Calculated properties

| crystal | space group | functional | remark | bulk over shear modulus | longitudinal sound speed [km/s] | transverse sound speed [km/s] | mean sound speed [km/s] | Debye temperature [K] | minimum lattice thermal conductivity [W/(m K)] |
|---|---|---|---|---|---|---|---|---|---|
| manganese iron tin nitride Mn₆FeSnN₂ | P4/mmm | DFT (r2SCAN) | metallic, and in good metals electrons carry most of the heat | 1.68 | 5.72 | 3.29 | 3.66 | 465 | 1.2 |
| SrTl3 | Pm-3m | DFT (r2SCAN) | metallic, and in good metals electrons carry most of the heat | 2.15 | 2.36 | 1.27 | 1.41 | 135 | 0.28 |
| sodium lithium plutonium chloride NaLiPuCl₆ | P-31c | r2SCAN+rVV10 | - | 2.09 | 3.20 | 1.73 | 1.93 | 197 | 0.43 |
| LiGaRh4O8 | F-43m | DFT (r2SCAN) | - | 2.77 | 6.19 | 3.06 | 3.43 | 462 | 1.4 |
| intermetallic Ta₂V₃Mn | R-3m | DFT (r2SCAN) | metallic, and in good metals electrons carry most of the heat | 2.29 | 5.75 | 3.02 | 3.38 | 413 | 1.1 |
| Pb₄Cu(SO₄)₂(OH)₆ | P-1 | DFT (r2SCAN) | - | 2.63 | 3.34 | 1.68 | 1.88 | 243 | 0.70 |
| PtTi4S8 | C2/m | DFT (r2SCAN) | metallic, and in good metals electrons carry most of the heat | 1.96 | 5.25 | 2.89 | 3.22 | 365 | 0.89 |
| Sc2Au2Sn | P4/mbm | DFT (r2SCAN) | metallic, and in good metals electrons carry most of the heat | 2.32 | 4.10 | 2.14 | 2.40 | 262 | 0.63 |
| Eu5Sn3H | I4/mcm | DFT (r2SCAN) | metallic, and in good metals electrons carry most of the heat | 1.43 | 3.22 | 1.94 | 2.14 | 206 | 0.41 |
| V8Ru | I4/mmm | DFT (r2SCAN) | metallic, and in good metals electrons carry most of the heat | 4.71 | 6.19 | 2.52 | 2.85 | 359 | 1.1 |
| DyAgSn | P63mc | DFT (r2SCAN) | metallic, and in good metals electrons carry most of the heat | 1.72 | 3.93 | 2.25 | 2.50 | 259 | 0.57 |
| ScNi5Sb | P4/mmm | DFT (r2SCAN) | metallic, and in good metals electrons carry most of the heat | 2.64 | 5.34 | 2.68 | 3.01 | 373 | 1.0 |